Computed values

Task: estimate the SevenNet-l3i5 (machine-learned potential) result for the (10-11) surface of KRuO3 (space group R-3m) (17.9 Å film).
Answer: E_surf 0.23 J/m^2

Q: What does MACE-MPA-0 (machine-learned potential) give for the (11-20) facet of Hf2N (dihafnium nitride) (space group No. 164) (slab thickness = 14.4 Å)?
A: The E_surf is 1.98 J/m^2.

Q: What does DFT (LDA) give for the (110) surface of TaMo2 (space group P4/mmm) (6.7 Å film) (remark: doubtful: it includes the strain energy of another functional's geometry)?
A: The E_surf is 3.32 J/m^2.

Task: estimate the EAM (force field) result for the (110) surface of AuAg3 (space group Cmcm) (9.9 Å film).
Answer: E_surf 1.42 J/m^2

Q: What does BEEF-vdW give for a Pt3S2Se2Te2(110) slab (space group No. 12) (slab thickness = 11.0 Å) (remark: doubtful: it includes the strain energy of another functional's geometry)?
A: The E_surf is 0.71 J/m^2.

Q: What does DFT (LDA) give for the (100) facet of CeCoSb2 (cerium cobalt antimonide) (space group No. 129) (slab thickness = 8.6 Å) (remark: doubtful: it includes the strain energy of another functional's geometry)?
A: The E_surf is 1.00 J/m^2.

Task: estimate the rMS-RPBEl result for the (11-20) facet of KLi2LuSb2 (potassium lithium lutetium antimonide) (space group No. 164) (slab thickness = 4.6 Å) (remark: doubtful: it includes the strain energy of another functional's geometry).
Answer: E_surf 0.44 J/m^2

Task: estimate the r2SCAN+SOC result for a C11b Ti2Pd(101) slab (slab thickness = 11.8 Å) (remark: doubtful: it includes the strain energy of another functional's geometry).
Answer: E_surf 2.21 J/m^2